DFT results

r2SCAN run on Pd (space group Fm-3m), Br trapped at a vacancy (remark: not checked against measurements; run without spin, though r2SCAN would give the crystal moments; the small cell strains the interstitial, raising its energy) finished: log10 of the vacancy-to-host-atom ratio at which half of the bromine is trapped at 100 °C = -55.4, log10 of the vacancy-to-host-atom ratio at which half of the bromine is trapped at 400 °C = -31.5, log10 of the vacancy-to-host-atom ratio at which half of the bromine is trapped at 800 °C = -20.5
r2SCAN+rVV10 on rescaled r2SCAN geometries run on tungsten monocarbide (WC) (space group P-6m2, hexagonal), one Br atom captured by the W monovacancy (remark: not checked against measurements; the small cell strains the interstitial, raising its energy) finished: log10 of the vacancy-to-host-atom ratio at which half of the bromine is trapped at 100 °C = -108.5, log10 of the vacancy-to-host-atom ratio at which half of the bromine is trapped at 400 °C = -60.6, log10 of the vacancy-to-host-atom ratio at which half of the bromine is trapped at 800 °C = -38.3